| compound | case | method | remark | ΔE_uptake of the ligand [eV] |
|---|---|---|---|---|
| CuCl2 surface with (001) orientation | reaction Cu(CH3COO)* + Cl* + CH3COOH(g) → Cu(CH3COO)2* + HCl(g) at a top Cu atom (originally bonded to 4 Cl), surface area of 1.67 nm² per cell | RPBE//r2SCAN+rVV10 | not checked against measurements; a lower magnetic state may exist; its electronic state is in doubt | 1.02 |
| fluorinated monoclinic ZrO2(-111) surface at a F coverage of 18.0 nm⁻² | reaction ZrBr2* + F* + HBr(g) → ZrBr3* + HF(g) at a top Zr atom (originally bonded to 6 F; already out on the surface, 6.4 Å from its lattice site), restructured surface, 1.33 nm² supercell | ωB97M-V//r2SCAN+rVV10 | not checked against measurements; the surface has many rebuilt forms, and lower ones may exist; the surface is metastable, as it has a lower form | 0.27 |
| β-ZrF4(100) with one added ZrF4 unit | reaction Zr* + F* + NH3(g) → Zr(NH2)* + HF(g) at the added Zr atom (originally bonded to 6 F), 1.54 nm² cell | rev-vdW-DF2//r2SCAN+rVV10 | not checked against measurements | 0.71 |
| fluorinated α-Al2O3(0001), θ(F) = 15.3 nm⁻² | reaction Al(NH2)2* + F* + NH3(g) → Al(NH2)3* + HF(g) at a top Al atom (originally bonded to 3 O and 3 F), surface area of 1.37 nm² per cell | rev-vdW-DF2//r2SCAN+rVV10 | not checked against measurements; a state may be metastable | 0.97 |
| HfF4 surface with (-111) orientation | reaction Hf(hfac)2* + F* + Hhfac(g) → Hf(hfac)3* + HF(g) at a top Hf atom (originally bonded to 6 F), surface area of 1.78 nm² per cell | RPBE//r2SCAN+rVV10 | not checked against measurements; a state may be metastable | 2.36 |
| MnCl2 surface with (10-14) orientation | reaction Mn(Me2amd)* + Cl* + H(Me2amd)(g) → Mn(Me2amd)2* + HCl(g) (Me2amd = N,N'-dimethylacetamidinate) at a top Mn atom (originally bonded to 5 Cl), surface area of 1.58 nm² per cell | ωB97M-V//r2SCAN+rVV10 | not checked against measurements | 0.49 |
| LaCl3 surface with (10-10) orientation | reaction La* + dmpe(g) → La(dmpe)* (dmpe = 1,2-bis(dimethylphosphino)ethane) at a top La atom (originally bonded to 8 Cl), surface area of 1.96 nm² per cell | r2SCAN+rVV10 | not checked against measurements | -2.14 |
| ScF3(100) at its fivefold site | reaction Sc* + F* + CH3SH(g) → Sc(SCH3)* + HF(g) at a top Sc atom (originally bonded to 5 F), surface area of 1.62 nm² per cell | ωB97M-V//r2SCAN+rVV10 | not checked against measurements; includes a rearrangement of the surface | 0.54 |